DFT results

ErS–4H-SiC (0001) interface; r²SCAN; interface energy: 1.46 J/m²